DFT results

Formula & Symmetry & Theory & Result \\
\hline
MnPd4Au4 & I4/mmm & r2SCAN meta-GGA & magnitude of C$_{Q}$(Pd) 36.7 MHz; frequency of the uppermost Pd NQR line 10.6 MHz \\
monoclinic Cs₂KVI₆ & C2/m & r2SCAN+U+rVV10 shifted to the HSE06 gap & refractive index n for 589 nm light polarised almost normal to the a–b plane 2.09; refractive index along the b axis at 589 nm 2.19; refractive index at 589 nm in a direction 10° from the a axis 2.21 \\
Sc$_{4}$BiPSe$_{2}$ & P2/m & r2SCAN meta-GGA & atomic volume 21.7 Å³ per atom \\
Cs$_{2}$MgMnCl$_{6}$ & Fm$\bar{3}$m & r2SCAN+U+rVV10 & electron effective mass 0.41 m_0 \\